DFT results

Compound & Symmetry & Method & Remark & Result \\
\hline
NaCo₂(SO₃)₂(OH)·H₂O & P-1, no. 2 & r2SCAN+U+rVV10 & - & formation energy -1.38 eV per atom \\
NbPd2Pt5 & I4/mmm & r2SCAN & metallic, and in good metals electrons carry most of the heat & bulk over shear modulus 3.15; longitudinal sound speed 4.42 km/s; transverse sound speed 2.09 km/s; mean sound speed 2.35 km/s; Debye temperature 281 K; minimum lattice thermal conductivity 0.77 W/(m K) \\
Fe$_{3}$Nb$_{2}$Ru & P6$_{3}$/mmc & r2SCAN & - & unscreened plasma energy of free electrons 2.12 eV; least unscreened plasma energy over polarisations 1.84 eV; lowest plasmon 9.49 eV; plasmonic quality −ε1/ε2 at 633 nm 0.08; sunlight absorbed by an opaque piece 35 %; daylight through a 10 nm film 15 % \\
In$_{2}$SiTe$_{6}$ & C2/c & r2SCAN+rVV10 & - & electron density of states mass 1.5 m_e; effective density of conduction states at 300 K 4.5e+19 per cm³; distance to the next conduction band 0.11 eV; hole mass 1.2 m_e; hole density of states mass 2.1 m_e; effective density of valence states at 300 K 7.5e+19 per cm³ \\
Ge$_{2}$NiSn$_{3}$Y$_{3}$ & P-62m & r2SCAN & - & mean Bader basin volume (Y) 16.7 Å³; mean Bader basin volume (Ni) 16.3 Å³; mean Bader basin volume (Sn) 26.0 Å³; mean Bader basin volume (Ge) 27.6 Å³ \\
Ca2Ir3Ga5 & Ibam & r2SCAN & - & unscreened plasma energy of free electrons 2.50 eV; least unscreened plasma energy over polarisations 2.30 eV; lowest plasmon 14.72 eV; sunlight absorbed by an opaque piece 49 %; daylight through a 10 nm film 29 %; width of hyperbolic range 0.00 eV \\
LaZn$_{9}$Zr$_{2}$ & R-3m & r2SCAN & - & quadrupole coupling size (Zr) 9.04 MHz; highest NQR line (Zr) 2.71 MHz \\
NaCl-type neodymium bismuthide & - & r2SCAN+rVV10 & - & unscreened plasma energy of free electrons 2.29 eV; lowest plasmon 12.51 eV; sunlight absorbed by an opaque piece 58 %; daylight through a 10 nm film 33 %; mean interband ε2 from 800 to 2500 nm 13 \\
Ga$_{2}$Sn$_{4}$Sr & Cmmm & r2SCAN & - & electrons per atom (filled shells, Ga 4s) 1.2; band centre from the Fermi level (filled shells, Ga 4s) -6.39 eV; electrons per atom (filled shells, Ga 4p) 2.4; band centre from the Fermi level (filled shells, Ga 4p) -3.06 eV; electrons per atom (filled shells, Sn 5s) 1.6; band centre from the Fermi level (filled shells, Sn 5s) -6.39 eV \\
Au$_{3}$CsNa$_{2}$Sb$_{2}$ & R-3m & r2SCAN+rVV10 & - & energy above hull 16 meV/atom; cohesive energy 2.96 eV/atom; density 7.57 g/cm³; formation energy with spin-orbit coupling -0.441 eV/atom \\
Cl$_{8}$Pb$_{2}$RbY & P2/m & r2SCAN+rVV10 shifted to the HSE06 gap & - & refractive index at long wavelengths 1.84; electronic permittivity 3.38; refractive index at 589 nm 1.88; birefringence at long wavelengths 0.065; birefringence at 589 nm 0.071; Abbe number 25 \\
La6SiBi2Te3 & C2/m & r2SCAN+rVV10 & - & states at the Fermi level 0.39 per eV per atom \\
FeGeLa$_{2}$O$_{6}$ & P-1 & r2SCAN+U shifted to the HSE06 gap & - & refractive index at 589 nm (at 25° from c) 2.12; refractive index at 589 nm (at 57° from b) 2.15; refractive index at 589 nm (at 60° from b) 2.17 \\
In$_{4}$Pt & P4/mmm & r2SCAN & - & bulk modulus 68 GPa \\
ordered NaBr$_{0.5}$Cl$_{0.5}$ & R-3m & r2SCAN shifted to the HSE06 gap & - & refractive index at long wavelengths 1.64; electronic permittivity 2.68; refractive index at 589 nm 1.66; birefringence at long wavelengths 0.000; birefringence at 589 nm 0.000; Abbe number 41 \\
F$_{6}$PbRb$_{2}$Tl & C2 & HSE06 & - & calculated band gap 0.82 eV \\
Na$_{3}$CmV$_{2}$O$_{8}$ & P2$_{1}$/c & r2SCAN & - & mean Bader charge (Na) 0.89 e; mean Bader charge (Cm) 2.20 e; mean Bader charge (V) 2.24 e; mean Bader charge (O) -1.17 e \\
AgCa$_{4}$Ir & C2/c & r2SCAN & - & states at Fermi level with spin-orbit coupling 0.54 per eV per atom \\
Ba2AgO2Cl2 & I4/mmm & r2SCAN & - & formation energy -2.24 eV per atom \\
In$_{2}$MnNi$_{9}$ & P4/mmm & r2SCAN & - & states at the Fermi level per eV per atom of its element (Mn 3d) 0.36; states at the Fermi level per eV per atom of its element (Ni 3d) 0.64; states at the Fermi level per eV per atom of its element (In 5s) 0.12; states at the Fermi level per eV per atom of its element (In 5p) 0.18 \\
AgCuFeO$_{4}$ & C2/m & r2SCAN+U & - & hole mass (at 15° from [10−1]) 0.53 m_e; hole mass (at 27° from [101]) 2.3 m_e; hole mass (along b) 3.7 m_e \\
AuMgPtSc & F-43m & r2SCAN & - & states at the Fermi level per eV per atom of its element (Sc 3d) 0.78; states at the Fermi level per eV per atom of its element (Pt 5d) 0.21; states at the Fermi level per eV per atom of its element (Au 5d) 0.078 \\
Ir$_{5}$Mg$_{2}$Si$_{2}$Ti & P4/mbm & r2SCAN & - & reflectance (450 nm) 50 %; reflectance (550 nm) 52 %; reflectance (633 nm) 51 %; reflectance (650 nm) 52 % \\
In$_{3}$Ru$_{2}$Sc$_{3}$ & P-62m & r2SCAN & - & states at the Fermi level per eV per atom of its element (Sc 3d) 0.66; states at the Fermi level per eV per atom of its element (Ru 4d) 0.80; states at the Fermi level per eV per atom of its element (In 5s) 0.039; states at the Fermi level per eV per atom of its element (In 5p) 0.51 \\
B$_{2}$Li$_{2}$Se$_{5}$ & C2/c & r2SCAN & - & quadrupole coupling size (B) 0.215 MHz; highest NQR line (B) 0.116 MHz \\
Ca4YS5 & I4/mmm & r2SCAN & - & wavelength (dip in reflectance) 670 nm; reflectance (dip in reflectance) 3 % \\
Cl$_{2}$IKO$_{2}$ & Cmcm & r2SCAN+rVV10 & - & electron density of states mass 6.5 m_e; effective density of conduction states at 300 K 4.1e+20 per cm³; distance to the next conduction band 0.00 eV; hole mass 4.5 m_e; hole density of states mass 13 m_e; effective density of valence states at 300 K 1.2e+21 per cm³ \\
Al$_{3}$IS$_{3}$ & Pnma & r2SCAN+rVV10 & - & energy above hull 67 meV/atom; cohesive energy 4.11 eV/atom; density 2.86 g/cm³; formation energy with spin-orbit coupling -0.975 eV/atom \\
Br$_{5}$CdFeRb & C2/c & r2SCAN+U+rVV10 & - & nearest neighbours (Fe–Br) 2.46 Å; nearest neighbours (Cd–Br) 2.64 Å; nearest neighbours (Rb–Br) 3.34 Å \\
Cl$_{6}$Cs$_{2}$EuRb & R-3m & r2SCAN+rVV10 shifted to the HSE06 gap & - & refractive index at long wavelengths 1.57; electronic permittivity 2.46; refractive index at 589 nm 1.60; birefringence at long wavelengths 0.006; birefringence at 589 nm 0.011; onset of direct absorption at 1 per μm 2.77 eV \\
ThMg2 & Fd-3m & r2SCAN & - & plasma frequency 3.68 eV; rms Fermi velocity 4.07 ×10⁵ m/s; resistivity times mean free path 15.5 ×10⁻¹⁶ Ω m² \\
Ag$_{2}$O$_{5}$Sr$_{3}$ & Immm & r2SCAN & - & plasma frequency 2.93 eV; rms Fermi velocity 5.09 ×10⁵ m/s; resistivity times mean free path 34.6 ×10⁻¹⁶ Ω m²; lowest plasma frequency 0.43 eV; highest plasma frequency 5.01 eV; resistivity times mean free path along best axis 12.1 ×10⁻¹⁶ Ω m² \\